DFT results

- free-standing (010) slab of antipolar orthorhombic (Pbca) ZrO₂ with 6 cation layers, clean surfaces, biaxial strain ε = -1.5%, indices of the 10.1 × 5.3 × 5.1 Å bulk cell: r²SCAN+rVV10 (remark: not checked against measurements) specific surface energy (mean of both faces, relative to the equally strained crystal) 2.06 J/m², energy relative to the unstrained bulk monoclinic (P21/c) phase 571.0 meV per cation, E_bulk(parent crystal, same strain) − E_bulk(monoclinic P21/c, unstrained) 39.2 meV per cation, size of the vacuum-level shift from one face to the other 0.00 eV
- a free-standing (110) film of 8 cation layers cut from monoclinic (P21/c) HfO2, at +3% biaxial strain, bare: r²SCAN on r²SCAN+rVV10 geometries (remark: not checked against measurements) specific surface energy (mean of both faces, relative to the equally strained crystal) 1.56 J/m², energy relative to the unstrained bulk monoclinic (P21/c) phase 544.9 meV per cation, E_bulk(parent crystal, same strain) − E_bulk(monoclinic P21/c, unstrained) 54.2 meV per cation, size of the vacuum-level shift from one face to the other 0.00 eV
- slab model of the orthorhombic Pca21 Hf₀.₅Zr₀.₅O₂ (100) surface (free-standing, 6 cation layers), c is the polar axis, cation planes alternate between Hf and Zr, in-plane strain +1.5% (biaxial), nothing adsorbed: r²SCAN+rVV10 (remark: not checked against measurements; it may have no barrier to the lower form; only metastable) specific surface energy (mean of both faces, relative to the equally strained crystal) 1.85 J/m², energy relative to the unstrained bulk monoclinic (P21/c) phase 565.6 meV per cation, energy relative to the most stable structure found for this film 42 meV per cation, vacuum level (VL) offset of the +P face with respect to the −P face -0.17 eV